With r²SCAN, we obtain for La₂TiGeO₇ in #36 (+3% shear strain between [001] and [100]) a nearest-neighbor distance averaged over all atoms of 1.972 Å, a smallest first-neighbour distance of germanium of 1.799 Å and a maximum first-shell bond length around germanium of 2.072 Å. With r²SCAN, we obtain for FeZn₂Al₆ in #189 (+1% biaxial strain in the (0001) plane, other dimensions held) a nearest-neighbor distance averaged over all atoms of 2.538 Å, a smallest first-neighbour distance of iron of 2.435 Å and a maximum first-shell bond length around iron of 2.598 Å. With PBEsol, we obtain for bcc elemental iron in #229 (-2.4% uniaxial strain along [111], other dimensions held) a nearest-neighbor distance averaged over all atoms of 2.354 Å, a smallest first-neighbour distance of iron of 2.354 Å and a maximum first-shell bond length around iron of 2.405 Å. Calculations on NbW₂Mo₈ in #12 (-2.4% biaxial strain in the (010) plane, other dimensions held) with r²SCAN yield a nearest-neighbor distance averaged over all atoms of 2.684 Å, a smallest first-neighbour distance of niobium of 2.711 Å and a maximum first-shell bond length around niobium of 2.721 Å. With r²SCAN, we obtain for BaTa₃O₈ in #12 (on the lattice of BaV3O8) a nearest-neighbor distance averaged over all atoms of 1.924 Å and an average distance from the Ta site to its first coordination shell of 1.915 Å. With PBEsol, we obtain for anatase (titania) (+2% biaxial strain in the (001) plane, other dimensions held) a nearest-neighbor distance averaged over all atoms of 1.967 Å, a smallest first-neighbour distance of titanium of 1.967 Å and a maximum first-shell bond length around titanium of 1.984 Å. With HSE06+D3, we obtain for Bi2Te3 in P-3m1 (+2% biaxial strain in the (0001) plane, other dimensions held) a nearest-neighbor distance averaged over all atoms of 3.102 Å, a smallest first-neighbour distance of tellurium of 3.061 Å and a maximum first-shell bond length around tellurium of 3.266 Å. Calculations on C₁₈H₈N₄O₂ in #12 (+2% uniaxial strain along [100], other dimensions held) with r2SCAN+D3(BJ) yield a nearest-neighbor distance averaged over all atoms of 1.201 Å, a smallest first-neighbour distance of nitrogen of 1.310 Å and a maximum first-shell bond length around nitrogen of 1.359 Å. Calculations on WCrO₆ in #129 (on the lattice of WMoO6) with r²SCAN yield a nearest-neighbor distance averaged over all atoms of 1.779 Å and an average Cr-site bond length (5 nearest neighbors) of 1.833 Å. With r²SCAN, we obtain for ScCuAl₄Ge₂ in #166 (+3.6% shear strain between [0001] and [11-20]) a nearest-neighbor distance averaged over all atoms of 2.504 Å, a smallest first-neighbour distance of aluminum of 2.435 Å and a maximum first-shell bond length around aluminum of 2.966 Å. Calculations on Ti2SiGeO8 in Pmma (on the lattice of Sn2SiGeO8) with HSE06 yield a nearest-neighbor distance averaged over all atoms of 1.910 Å and an average Ti-site bond length (6 nearest neighbors) of 1.991 Å. Calculations on Hf₄AuGeC₂ in #187 (+3% biaxial strain in the (0001) plane, other dimensions held) with r²SCAN yield a nearest-neighbor distance averaged over all atoms of 2.472 Å, a smallest first-neighbour distance of carbon of 2.309 Å and a maximum first-shell bond length around carbon of 2.344 Å. Calculations on CoPt₃ in #12 (spins up-up-down-down) with PBEsol yield a nearest-neighbor distance averaged over all atoms of 2.613 Å. Measurements on YbZn (Pm-3m) find a = 3.629 Å (CsCl type, 298 K). Calculations on B2 YbZn in #221 with r²SCAN (remark: doubtful) yield a nearest-neighbor distance averaged over all atoms of 3.071 Å, a unit-cell parameter a of 3.546 Å and an average Zn-site bond length (8 nearest neighbors) of 3.071 Å. With r²SCAN, we obtain for Mg₂RhIn in #63 (+3.6% shear strain between [001] and [010]) a nearest-neighbor distance averaged over all atoms of 2.800 Å, a smallest first-neighbour distance of magnesium of 2.782 Å and a maximum first-shell bond length around magnesium of 3.064 Å. Calculations on Pt5S8Se2 in P-3m1 (+3% uniaxial strain along [1-100], other dimensions held) with HSE06+D3 yield a nearest-neighbor distance averaged over all atoms of 2.403 Å, a smallest first-neighbour distance of platinum of 2.385 Å and a maximum first-shell bond length around platinum of 2.488 Å. Calculations on TiGe in Cmmm (on the lattice of TiSi) with r²SCAN yield a nearest-neighbor distance averaged over all atoms of 2.638 Å and an average Ge-site bond length (12 nearest neighbors) of 2.735 Å. Calculations on h-boron nitride (+1.5% uniaxial strain along [1-100], other dimensions held) with r2SCAN+rVV10 yield a nearest-neighbor distance averaged over all atoms of 1.452 Å, a smallest first-neighbour distance of nitrogen of 1.452 Å and a maximum first-shell bond length around nitrogen of 1.462 Å. Calculations on dimolybdenum boride in #140 (on the lattice of Mn2B) with r²SCAN yield a nearest-neighbor distance averaged over all atoms of 2.102 Å and an average Mo-site bond length (15 nearest neighbors) of 2.448 Å. With HSE06, we obtain for Y₂MnZrS₆ in #146 (+1.6% biaxial strain in the (10-10) plane, other dimensions held) a nearest-neighbor distance averaged over all atoms of 2.589 Å, a smallest first-neighbour distance of zirconium of 2.532 Å and a maximum first-shell bond length around zirconium of 2.640 Å. With r2SCAN+rVV10, we obtain for Cu2MoSe4 in I-42m (+3.6% shear strain between [100] and [001]) a nearest-neighbor distance averaged over all atoms of 2.375 Å, a smallest first-neighbour distance of molybdenum of 2.363 Å and a maximum first-shell bond length around molybdenum of 2.366 Å. Calculations on RbTiBr₃ in #194 (-2.4% biaxial strain in the (11-20) plane, other dimensions held) with PBEsol yield a nearest-neighbor distance averaged over all atoms of 2.793 Å, a smallest first-neighbour distance of rubidium of 3.501 Å and a maximum first-shell bond length around rubidium of 3.782 Å. With r²SCAN, we obtain for Sr₂VGeO₆ in #225 (+0.75% shear strain between [001] and [110]) a nearest-neighbor distance averaged over all atoms of 2.049 Å. With r²SCAN, we obtain for Mg₂HfAl in #123 (on the lattice of Mg2HfIn) a nearest-neighbor distance averaged over all atoms of 3.058 Å and an average Al-site bond length (12 nearest neighbors) of 3.099 Å.